First-principles data

Q: What does HISS give for interstitial W in α-Al2O3 (R-3c) (net spin 0 μB at charge 0 and 1 μB at charge -1) (remark: a lower electronic state was found; one charge is never the lowest (negative U); one vibration describes it poorly; from an extrapolated curve; such barriers missed their lab check, and real ones can be far lower)?
A: The ΔE<sub>b</sub> for electron capture, q = 0 (classical, from potential energy curves along the configuration coordinate) is 0.70 eV, the activation barrier for capture of an electron at charge 0, Marcus model is 0.27 eV and the ΔE<sub>b</sub> for h⁺ capture (Marcus), initial charge state -1 is 1.98 eV.

Q: What does r2SCAN give for lanthanum at the coincidence-lattice interface of molybdenum (110) with the aluminum-terminated (0001) face of α-phase Al<sub>2</sub>O<sub>3</sub> (0.77 nm² of interface per solute atom, surface cell ratio 11:4, relative rotation 7.1°, residual Al<sub>2</sub>O<sub>3</sub> strain 2.4% / -3.9%) (remark: not checked against measurements; an idealized interface, with no sites tried inside the Al2O3; the cell's two interfaces act on each other across the thin layer; a lower, rearranged form isn't counted)?
A: The solute segregation energy to the lowest-energy site from a substitutional site in bulk Mo (negative if bound) is -4.00 eV.

Q: What does r2SCAN give for a silver dopant on a zirconium site (Ag<sub>Zr</sub>) in ZrC (Fm-3m, no. 225) (remark: not checked against measurements)?
A: The defect formation energy of dissolved Ag, chemical potentials fixed by bulk Ag and bulk Zr is 7.53 eV.

Task: estimate the ωB97M-V/SMD//B3LYP-D4 result for the aqueous oxidation of the Ge-Ge bond of Ge(OGeH3)(GeH3)2-GeH3 (a cluster model of germanium under its native oxide) by HO2⁻ (1 M etchant, +3 explicit H2O, multi-step oxidation) (remark: this method missed its lab check; no saddle was found, so a constrained structure stands in for it).
Answer: Gibbs free energy change at 25 °C from the separated reactants to transition state 1 (Ge-O bond-forming step) 21.5 kJ/mol

Q: What does HSE06 on r2SCAN geometries give for ZnS in the cubic F-43m structure with 3.12% of the S atoms replaced by Br (8.0×10²⁰ cm⁻³) (periodic dopants in the neutral charge state, lattice vectors of the r2SCAN-relaxed undoped host, spin-orbit effects omitted) (remark: not checked against measurements)?
A: The E<sub>F</sub> − E<sub>C</sub> (rigid-band approximation, undoped host at the same electron concentration) is 1.032 eV and the rigid-band density of states at the Fermi level of the undoped host at the same electron concentration is 2.6e+21 per eV per cm³.

Q: What does PBE0-D3(BJ)/SMD//B3LYP-D4 give for Si(CH<sub>3</sub>)F<sub>2</sub>–OSiH<sub>3</sub> + H<sub>3</sub>PO<sub>4</sub> (aqueous Si–O cleavage, low-k organosilicate cluster model) (3 extra explicit H2O, [etchant] = 1 M, associative pathway) (remark: this method missed its lab check; the change with temperature is unreliable)?
A: The log10 k (Eyring, per bond, k in s⁻¹, 80 °C, 1 M etchant) is 1.8 and the log10 k (Eyring, per bond, k in s⁻¹, 160 °C, 1 M etchant) is 1.8.

Q: What does LAK on r2SCAN geometries give for an O atom (bonded to 1 In, 1 Ga and 1 Zn; 2.75 Å from the defect) at an O vacancy holding one H (charge +1; as H on metal; the missing O was bonded to 2 In, 1 Ga and 1 Zn; nearest metals In at 2.0 Å, In at 2.1 Å, Ga at 2.7 Å, Zn at 2.9 Å and Zn at 3.0 Å) in amorphous InGaZnO_x (In/Ga/Zn molar ratio 3/2/1) (remark: such values missed their lab check; a learned potential made the glass)?
A: The nuclear quadrupole coupling constant C_Q of ¹⁷O is 4.23 MHz.

Task: estimate the HSE06 on r2SCAN geometries result for a Zn atom (bonded to 4 O; 3.09 Å from the defect) at an O vacancy holding one H (charge +1; as H on metal; the missing O was bonded to 1 In and 2 Zn; nearest metals Zn at 1.9 Å, Zn at 2.0 Å, In at 2.3 Å, Zn at 2.8 Å and Zn at 3.1 Å) in amorphous InGaZnO_x (In/Ga/Zn molar ratio 5/1/6) (remark: such values missed their lab check; a learned potential made the glass; includes a lasting rearrangement of the glass).
Answer: ⁶⁷Zn C_Q 22.2 MHz

Q: What does HSE06 on r2SCAN geometries give for amorphous In-Ga-Zn oxide (In:Ga:Zn = 1:3:2) (defect-free) (remark: such values missed their lab check, which had only other elements; a learned potential made the glass)?
A: The mean absolute C_Q(¹¹⁵In), avg. of 8 quenched samples is 220 MHz, the ¹¹⁵In NMR quadrupolar coupling C_Q (mean absolute value, minimum over 8 melt-quench models) is 186 MHz, the average absolute indium-115 quadrupole coupling constant C_Q (largest of 8 quenched samples) is 265 MHz and the 1σ quench-to-quench scatter of the mean absolute C_Q of ¹¹⁵In (8 quenched samples) is 23 MHz.

Q: What does r2SCAN+rVV10 give for a free-standing (111) film of 6 cation layers cut from polar orthorhombic (Pca21) Hf0.5Zr0.5O2 (polar axis c, Hf and Zr in alternate planes, with 1 × (OH⁻ added on the positive face and H⁺ added on the negative face), doped with 2 N for O and 1 O vacancy per 45 Å² cell, dopants in the outermost cation layer at the polarization's negative face) (remark: not checked against measurements; includes a lasting rearrangement of the host)?
A: The d<sub>min</sub>(N–N) is 3.53 Å, the distance from the O vacancy to the nearest N atom is 2.97 Å and the mean change in the vectors of bonds distant from the dopant sites is 0.00 Å.

Q: What does optB86b-vdW on r2SCAN geometries give for molybdenum diffusion by exchange with a vacancy in V<sub>2</sub>AlC (P6<sub>3</sub>/mmc, no. 194) (substituting for Al, as a complex with a vacant Al site) (remark: not checked against measurements; activation energies built on it missed their lab check)?
A: The E<sub>m</sub> in the (001) plane is 1.17 eV and the E<sub>saddle</sub>,max (solute hops) − E<sub>min</sub> (solute–vacancy pair) is 1.17 eV.

Q: What does r2SCAN+rVV10 give for the reaction Si2H6(g) → Si2H5* + H* (dissociative adsorption; Si2H5 goes to the Ge atom and H to the Si atom) at the two atoms of one dimer (bare Si and bare Ge) on clean (2×1)-reconstructed Si<sub>0.5</sub>Ge<sub>0.5</sub>(001) under −2.0% epitaxial strain, matched to Si (A = 2.36 nm² per surface cell) (remark: one random arrangement of the alloy)?
A: The new Si-Ge bond length in the product is 2.38 Å and the new H-Si bond length in the product is 1.49 Å.

Task: estimate the RPBE + transition-state theory with a kT/h prefactor result for a dangling-bond center P2O≡In• near the interface between HfO<sub>2</sub> and an In-terminated InP(001) substrate (0.9 Å into the InP from interface 2, the lower cation-terminated (001) face of InP against HfO2, total charge 0, reaction: In-H → bare In + H in a nearby bond) (remark: one path at one site in one model; the bonds that change differ from those named; not checked against measurements).
Answer: log10(k<sub>forward</sub> [s⁻¹]), ZPE included, at 125 °C -6.2 and log10(k<sub>forward</sub> [s⁻¹]), ZPE included, at 400 °C 1.8

Q: What does TASK give for a Si dangling bond with N_2O back-bonds and its Si swapped for As, in the interface region of Si<sub>4</sub>O<sub>5</sub>N<sub>2</sub> on a Si(001) substrate (1.9 Å into the a-Si<sub>4</sub>O<sub>5</sub>N<sub>2</sub> from interface 1) (remark: one site in one model; one charge is only metastable; the same calculation in HSE06 missed its lab check)?
A: The ε(0/-1) − E<sub>VBM</sub>, Si is 1.96 eV.

Q: What does r2SCAN give for an extra Sb atom in amorphous W2C (relaxed from the largest voids, mean over sites) (remark: a learned potential made the glass)?
A: The Sb Bader charge at the local minimum is -0.17 e, the QTAIM atomic volume of Sb at the equilibrium position is 19.0 Å³, the magnetic moment on Sb at its relaxed site is 0 μB and the nearest-neighbour distance from Sb at its equilibrium position is 2.49 Å.

Task: estimate the rev-vdW-DF2 result for the reaction Ni(PF<sub>3</sub>)<sub>4</sub>* → Ni(PF<sub>3</sub>)<sub>3</sub>* + PF<sub>3</sub>* on Ni/Si-terminated NiSi(111) precovered with 2.6 H per nm² (in-plane cell area 1.54 nm²) (remark: this method missed its lab check on clean surfaces' barriers; the clean surface was searched harder than the layer).
Answer: transition-state energy relative to that on the clean surface, both referenced to the gas phase 0.30 eV

Q: What does RPBE//rev-vdW-DF2 give for the reaction AlFI2* → AlFI* + I* on Al-terminated D023-ZrAl3(110) (remark: this method puts whole depositions too far uphill)?
A: The surface reaction energy ΔE, each adsorbate in its own cell is -0.08 eV.

Q: What does r2SCAN ΔSCF on r2SCAN+rVV10 geometries give for a C atom (bonded to 3 C and Hf) of intact adsorbed Hf(MeCp)2Me(OMe) on clean Ru(0001) surface (adsorbed at a surface density of 0.63 × 10¹⁴ per cm²) (remark: not checked against measurements; partly dissociated, with a bond stretched by over 18%; at best metastable, as a reacted form is lower)?
A: The core-level C 1s binding-energy shift (relative to C bonded to 3 C and Hf in gaseous Hf(MeCp)2Me(OMe), after adding the adsorbate-free surface's work function) is -0.11 eV, the initial-state part of the C 1s shift (relative to C bonded to 3 C and Hf in gaseous Hf(MeCp)2Me(OMe), after adding the adsorbate-free surface's work function) is 1.97 eV and the final-state (screening) part of the C 1s shift (relative to C bonded to 3 C and Hf in gaseous Hf(MeCp)2Me(OMe), after adding the adsorbate-free surface's work function) is -2.08 eV.

Q: What does r2SCAN+rVV10 give for an N atom (in C12H35HfN4; bonded to 2 C and Hf) of reacted Hf(NEtMe)4 (turned into C12H35HfN4 (with H3 from the slab, on O)) on (111) face of TiN with a full O adlayer, one-third H-capped, occupying the positions of the missing next N layer (adsorbed at a surface density of 0.62 × 10¹⁴ per cm²) (remark: an idealized termination; other products may be lower)?
A: The internuclear distance of the nitrogen-carbon bond is 1.45 Å, the internuclear distance of the nitrogen-hafnium bond is 2.08 Å and the perpendicular height above the outermost heavy atom of the adsorbate-free substrate is 4.3 Å.

Q: What does PBEsol on r2SCAN geometries give for dissolved Os in TiB2 (P6/mmm) (rich limits set by the pure elements or spontaneous vacancies, ignoring other compounds) (remark: the same calculation in r2SCAN missed its lab check; may not be converged with the cell's size; this route is in doubt)?
A: The activation energy for Ti-vacancy-mediated diffusion at equilibrium under Ti-rich conditions, referenced to the most stable site is 10.85 eV and the equilibrium activation energy for diffusion by the Ti vacancy mechanism, relative to its most stable site (B-rich limit) is 7.47 eV.

Q: What does harmonic transition-state theory on RPBE//rev-vdW-DF2 give for F loss from RuF4* to give RuF3* and F* on the Al-terminated (100) facet of RuAl already carrying 7.4 C adatoms per nm² (1.07 nm² cell) (remark: the surface itself rearranges; the layer rearranges into a lower form than its reference; the layer has a lower arrangement that the search missed; counts from the reactant's rearranged layer; the search may have missed a lower arrangement of the layer; further bonds break past the saddle)?
A: The 200 °C forward rate constant, log10(k/s⁻¹) is 10.4, the 300 °C forward rate constant, log10(k/s⁻¹) is 10.9 and the 400 °C forward rate constant, log10(k/s⁻¹) is 11.3.

Q: What does r2SCAN+rVV10//rev-vdW-DF2 give for the reaction BOC(CH3)(CHC(CH3)(O))* → acac* + B* on Rh(100) (acac: acetylacetonate) (remark: the same calculation in rev-vdW-DF2 missed its lab check)?
A: The barrier height from the adsorbed reactant to the transition state is 1.12 eV.

Q: What does RPBE//rev-vdW-DF2 give for the surface reaction cod* → cyclo[CCH<sub>2</sub>CH<sub>2</sub>CHCHCH<sub>2</sub>CH<sub>2</sub>CH]* + H* on the (100) facet of Ir (cod: 1,5-cyclooctadiene)?
A: The barrier height from the adsorbed reactant to the transition state is 0.60 eV and the apparent activation energy relative to the gas-phase reactant is -0.22 eV.

Q: What does binary-encounter-Bethe (BEB) theory on G0W0 levels//ωB97X-D3(BJ) give for gaseous AlCl2 (name: aluminium dichloride) (remark: this method missed its lab check)?
A: The maximum total electron ionization cross section σ<sub>max</sub> is 9.93 Å².

Q: What does ωB97X-D3(BJ) give for the reactant complex of the gas-phase ligand exchange WH2Cl3 + BH3 → WH3Cl2 + BH2Cl (doublet) (remark: a structure keeps a stray imaginary mode)?
A: The ΔS(298 K, 1 bar) relative to separated reactants is -170.6 J/(mol K).

Task: estimate the HSE06-D3(BJ)//r2SCAN+rVV10 result for the reaction N-Ta(NtBu)(NEt2)2* + N2H4 → N-Ta(NtBu)(NEt2)(NHNH2)* + HNEt2 (co-reactant's ligand exchange; following N-H* + Ta(NtBu)(NEt2)3 → N-Ta(NtBu)(NEt2)2* + HNEt2; the grafted Ta is bonded to one NH of the surface) on β-Si<sub>3</sub>N<sub>4</sub>(0001) slab with 6.0 NH<sub>2</sub> and 6.0 NH surface sites per nm² (in-plane supercell area of 1.50 nm²) (remark: not checked against measurements).
Answer: adsorption energy E<sub>ads</sub> of the reactant (negative = exothermic) -0.49 eV, final-state energy with the by-product desorbed, referenced to the isolated reactants -0.30 eV and ΔE<sub>rxn</sub> from separated reactants to products still adsorbed on the surface 0.09 eV

Q: What does r2SCAN+rVV10 give for MgO(100), starting from the clean surface, with 5.7 O per nm² each exchanged for 2 Cl (surface area of 1.41 nm² per cell) (remark: a rebuilt layer, which a real surface needn't reach)?
A: The n<sub>bb</sub>,broken per simulation cell is 6.

Q: What does r2SCAN give for an O atom (bonded to 1 In and 2 Ga; 2.53 Å from the defect) at an O vacancy holding one H (charge -1; as H on metal; the missing O was bonded to 1 In and 2 Ga; nearest metals Ga at 1.7 Å, Ga at 1.9 Å, In at 2.2 Å, In at 3.2 Å and Ga at 3.5 Å) in amorphous In-Ga oxide (In:Ga = 1:2) (remark: such values missed their lab check; a learned potential made the glass; the structure isn't a minimum in HSE06; metals trap two of the electrons, and in HSE06 such forms are almost never as stable as charge +1)?
A: The nuclear quadrupole coupling constant C_Q of ¹⁷O is 6.24 MHz and the asymmetry parameter η of the electric field gradient tensor is 0.39.

Task: estimate the HISS result for interstitial Si near the interface of HfO2/SiO2 on Si(001) (0.4 Å into the amorphous SiO2 from interface 2, the first interface of SiO2 with HfO2, bonded to 3 O + 1 Si at charge +2, bonded to 3 O + 1 Si at charge 0, Fermi level at the VBM of Si, against Si) (remark: one site in one model; not converged with the cell's size; not checked against measurements).
Answer: E<sub>f</sub> (q = 0) 2.79 eV

Task: estimate the HSE06 result for the carbon–magnesium complex (C<sub>B</sub>–Mg<sub>B</sub>) in cubic BN (charge +1, spin 1/2, about Cs symmetry, nucleus: N with 3 B at 1.52 to 1.53 Å and 1 Mg at 1.85 Å, with the most spin).
Answer: p-projected spin magnetization within the atom's PAW sphere 0.330 electrons

Q: What does LC-ωPBE-D3(BJ)/SMD//B3LYP-D4 give for the aqueous cleavage of the Si-N bond of SiF2-NH in the ring SiF2NH(SiH2NH)3 (a cluster model of silicon nitride) by HF (3 further explicit waters, etchant at 1 mol/L, associative path) (remark: this method missed its lab check; ωB97M-V's Si-N barriers are far below those from measured etch rates)?
A: The free energy of activation ΔG<sub>act</sub> (25 °C, max. rise from reactants or any prior minimum) is 39.5 kJ/mol and the log10 k (Eyring, per bond, k in s⁻¹, 25 °C, 1 M etchant) is 5.9.

Q: What does LAK with a full core hole on r2SCAN geometries give for an O atom (neighbours Ga at 1.91 Å (which has 5 O), Zn at 1.97 Å (4 O), Zn at 2.13 Å (4 O), In at 2.15 Å (5 O)) in low-density amorphous InGaZnO<sub>4</sub> (5.53 g/cm³) (defect-free quenched configuration #5, spectral broadening 1 eV, measured ZnO peak used as the energy calibration standard) (remark: such values missed their lab check; a learned potential made the glass)?
A: The rising-edge energy at 0.25 Mb in the O K-edge absorption spectrum is 532.24 eV, the E<sub>centroid</sub> (O K-edge XAS, 528–548 eV) is 538.38 eV and the energy position E<sub>max</sub> of the only O K-edge XAS maximum is 535.0 eV.